Computed values

Q: What does r2SCAN+rVV10 give for a free-standing (111) film of 5 cation layers cut from polar orthorhombic (Pca21) Hf0.5Zr0.5O2 (polar axis c, Hf and Zr in alternate planes, at +3% biaxial strain, bare) (remark: the same calculation in HSE06 missed its lab check; the k-mesh can miss a band edge)?
A: The ionisation energy (from the bulk band edge, polarization's positive face) is 6.80 eV and the ionisation energy (from the bulk band edge, polarization's negative face) is 7.33 eV.

Q: What does one-shot HSE06 on r2SCAN+rVV10 orbitals and geometries give for a free-standing (001) film of 6 cation layers cut from polar orthorhombic (Pca21) HfO2 (polar axis c, at -3% biaxial strain, bare, faces named by its polarization as cut) (remark: not checked against measurements; the film left that phase as it relaxed, and what it became depends on the search; the k-mesh can miss a band edge)?
A: The ionisation energy (polarization's positive face) is 8.55 eV, the ionisation energy (polarization's negative face) is 8.56 eV, the electron affinity (polarization's positive face) is 2.95 eV, the electron affinity (polarization's negative face) is 2.96 eV and the calculated band gap (counting any surface states) is 5.60 eV.

Task: estimate the r2SCAN+rVV10 result for a free-standing (10-10) film of 8 cation layers cut from α (corundum, R-3c) Al2O3 (indexed on a 4.8 × 4.8 × 13.0 Å cell, bare) (remark: the same calculation in HSE06 missed its lab check; the k-mesh can miss a band edge).
Answer: ionisation energy (from the bulk band edge, mean of both faces) 7.94 eV

Q: What does one-shot HSE06 on r2SCAN+rVV10 orbitals and geometries give for a freestanding (100)-oriented brookite (Pbca) TiO2 film 6 cation layers thick (indexed on a 9.2 × 5.4 × 5.1 Å cell, with 1 × (O replaced by 2 Cl) on each face per 28 Å² cell) (remark: not checked against measurements; the k-mesh can miss a band edge)?
A: The ionisation energy (mean of both faces) is 8.59 eV.

Q: What does one-shot HSE06 on r2SCAN+rVV10 orbitals and geometries give for a vacuum-separated ZrO2 (111) slab containing 5 cation planes and constructed from the nonpolar orthorhombic structure (space group Pbcn) (indexed on a 5.0 × 5.6 × 5.2 Å cell, bare) (remark: not checked against measurements; the Pbcn crystal isn't quite a minimum; it may have no barrier to the lower form; only metastable; the k-mesh can miss a band edge)?
A: The ionisation energy (mean of both faces) is 7.80 eV, the electron affinity (mean of both faces) is 2.12 eV and the calculated band gap (counting any surface states) is 5.68 eV.

Task: estimate the one-shot HSE06 on r2SCAN+rVV10 orbitals and geometries result for a (110) slab in vacuum with 10 cation layers cleaved from bulk rock-salt MgO (space group Fm-3m) (2×2 cell, with 7 H2O taken up on each face per 50 Å² cell) (remark: not checked against measurements; some molecules are loosely bound and turn easily; sensitive to the arrangement of H; the k-mesh can miss a band edge).
Answer: ionisation energy (mean of both faces) 7.87 eV, electron affinity (mean of both faces) 1.33 eV and calculated band gap (counting any surface states) 6.53 eV

Q: What does one-shot HSE06 on r2SCAN+rVV10 orbitals and geometries give for a Pca2_1 ZrO2 (100) slab in vacuum (6 cation layers) (polar axis c, 1×2 cell, bare, doped with 1 Si for Zr per 51 Å² cell, dopants in the middle layers) (remark: not checked against measurements; includes the doped film's leaving its phase; the k-mesh can miss a band edge)?
A: The ionisation energy (face with the higher vacuum level) is 8.40 eV, the ionisation energy (face with the lower vacuum level) is 8.36 eV, the electron affinity (face with the higher vacuum level) is 3.25 eV, the electron affinity (face with the lower vacuum level) is 3.21 eV and the calculated band gap (counting any surface states) is 5.15 eV.

Q: What does r2SCAN+rVV10 give for a free-standing (100) nanosheet of β-Ga2O3 (C2/m) containing 6 layers of cations (indexed on a 12.2 × 3.0 × 5.8 Å cell, in-plane lattice relaxed, with areas as cut, bare) (remark: not checked against measurements; the k-mesh can miss a band edge)?
A: The ionisation energy (mean of both faces) is 7.39 eV, the electron affinity (mean of both faces) is 4.41 eV and the calculated band gap (counting any surface states) is 2.98 eV.

Task: estimate the r2SCAN+rVV10 result for a (0001)-cut slab of B4 (wurtzite, P63mc) GaN with 2 cationic layers and vacuum on both sides (2×2 cell, with 1 × (N³⁻ added on the positive face and N³⁻ taken off on the negative face) per 35 Å² cell, faces named by its polarization as cut) (remark: not checked against measurements; the film left that phase as it relaxed, and what it became depends on the search; the phase may yet survive in DFT; the k-mesh can miss a band edge).
Answer: ionisation energy (polarization's positive face) 5.27 eV, ionisation energy (polarization's negative face) 5.70 eV, electron affinity (polarization's positive face) 3.36 eV, electron affinity (polarization's negative face) 3.79 eV and calculated band gap (counting any surface states) 1.91 eV

Task: estimate the HSE06 on r2SCAN+rVV10 geometries result for a free-standing (100) film of 6 cation layers cut from cubic (fluorite, Fm-3m) CeO2 (with 1 H2O taken up on each face per 29 Å² cell) (remark: this method missed its lab check; sensitive to the arrangement of H; the k-mesh can miss a band edge).
Answer: ionisation energy (from the bulk band edge, mean of both faces) 7.41 eV